Computed values

HSE06 ΔSCF on r2SCAN geometries run on low-density non-crystalline InGaZnO4 (mass density 4.75 g/cm³), Zn atom (neighbours O at 1.88 and 1.98 Å; H at 1.69 Å; nearest metal In at 2.66 Å; 1.69 Å from the defect) at an O vacancy holding one H (charge -1; as H on metal; the missing O was bonded to 2 In and 1 Zn; nearest metals Zn at 1.8 Å, In at 2.3 Å, In at 2.3 Å, Ga at 3.2 Å and Ga at 3.7 Å) (remark: not checked against measurements; a learned potential made the glass; metals trap two of the electrons, and in HSE06 such forms are almost never as stable as charge +1; without the cell's charged background, about 0.2 eV higher per unit of positive charge) finished: core-level Zn 2p binding-energy shift (relative to its element's mean in the defect-free film) = 0.30 eV
LAK ΔSCF on r2SCAN geometries run on amorphous In-Ga-Zn-O (In:Ga:Zn = 5:1:6), Zn atom (neighbours O at 1.94, 1.97, 2.07 and 2.42 Å; H at 1.64 Å; nearest metal Zn at 2.93 Å; 1.64 Å from the defect) at an O vacancy holding one H (charge +1; as H on metal; the missing O was bonded to 1 In and 3 Zn; nearest metals Zn at 1.8 Å, In at 2.1 Å, Zn at 2.4 Å, Zn at 2.4 Å and In at 3.6 Å) (remark: not checked against measurements; a learned potential made the glass; without the cell's charged background, about 0.2 eV higher per unit of positive charge) finished: core-level Zn 2p binding-energy shift (relative to its element's mean in the defect-free film) = 0.06 eV
r2SCAN ΔSCF run on amorphous In-Ga-Zn-O (In:Ga:Zn = 1:1:4), Zn atom (neighbours O at 1.91, 1.93, 2.06, 2.24 and 2.25 Å; nearest metal Ga at 2.87 Å; 2.76 Å from the defect) at interstitial H (charge +1; as a hydroxyl; nearest metals Zn at 2.3 Å, Ga at 2.4 Å, Ga at 2.7 Å, Zn at 2.8 Å and Zn at 3.2 Å) (remark: not checked against measurements; a learned potential made the glass; includes a lasting rearrangement of the glass; without the cell's charged background, about 0.2 eV higher per unit of positive charge) finished: core-level Zn 2p binding-energy shift (relative to its element's mean in the defect-free film) = 0.06 eV
PBEsol ΔSCF on HSE06 geometries run on amorphous Al2O3 on amorphous InGaZn4O7, Zn atom (bonded to 4 O at 1.90 to 2.16 Å and 1 Zn at 2.69 Å; 4.4 Å from the defect's centre; 4.4 Å into the amorphous InGaZn4O7 from the interface) at C on O's site with added H (charge +4; spin moment 1 μB; 1.6 Å into the amorphous InGaZn4O7 from the interface) in a stack (remark: atoms' shifts narrowly missed their lab check; one small model of the interface; the mean of any spin-split line; includes a wider rearrangement of the stack; a lower structure may be missing) finished: core-level Zn 2p binding-energy shift (relative to the same atom without the defect) = 1.08 eV
LAK ΔSCF on r2SCAN geometries run on amorphous In-Ga-Zn oxide (In:Ga:Zn = 1:2:1), Zn atom (neighbours O at 1.94, 1.97, 2.15 and 2.43 Å; H at 1.66 Å; nearest metal Zn at 2.97 Å; 1.66 Å from the defect) at an O vacancy holding one H (charge -1; as H on metal; the missing O was bonded to 1 In, 1 Ga and 1 Zn; nearest metals In at 2.0 Å, Zn at 2.1 Å, Ga at 2.6 Å, Ga at 3.2 Å and Zn at 3.5 Å) (remark: not checked against measurements; a learned potential made the glass; metals trap two of the electrons, and in HSE06 such forms are almost never as stable as charge +1; includes a lasting rearrangement of the glass; without the cell's charged background, about 0.2 eV higher per unit of positive charge) finished: core-level Zn 2p binding-energy shift (relative to its element's mean in the defect-free film) = 0.21 eV
LAK ΔSCF on r2SCAN geometries run on amorphous In-Ga-Zn oxide (In:Ga:Zn = 3:1:2), Zn atom (neighbours O at 1.92, 1.95, 1.96 and 2.00 Å; nearest metal Zn at 2.80 Å), defect-free, quenched sample 4 (remark: not checked against measurements; a learned potential made the glass) finished: core-level Zn 2p binding-energy shift (relative to its element's mean in the defect-free film) = -0.13 eV
r2SCAN ΔSCF run on diamond cubic elemental silicon, Zn at a substitutional site next to S at a substitutional site, charge 0, atom: Zn with 3 Si at 2.34 Å and 1 S at 2.61 Å, part of the defect (remark: such values missed their lab check, which had only other elements; one k-point can split like atoms by about 0.3 eV) finished: core-level Zn 2p binding-energy shift (relative to Zn on Si's site at charge -2) = 1.05 eV, initial-state part of the Zn 2p shift (relative to Zn on Si's site at charge -2) = 0.64 eV, final-state (screening) part of the Zn 2p shift (relative to Zn on Si's site at charge -2) = 0.41 eV
r2SCAN ΔSCF run on amorphous In-Ga-Zn-O (In:Ga:Zn = 1:1:2), Zn atom (neighbours O at 1.96, 1.98, 2.03 and 2.43 Å; H at 1.68 Å; nearest metal Ga at 2.72 Å; 1.68 Å from the defect) at interstitial H (charge -1; as H on metal; nearest metals Zn at 1.7 Å, Ga at 1.7 Å, Zn at 2.9 Å, Zn at 3.0 Å and In at 3.3 Å) (remark: not checked against measurements; a learned potential made the glass; usually not the lowest form at this charge; includes a lasting rearrangement of the glass; without the cell's charged background, about 0.2 eV higher per unit of positive charge) finished: core-level Zn 2p binding-energy shift (relative to its element's mean in the defect-free film) = 0.02 eV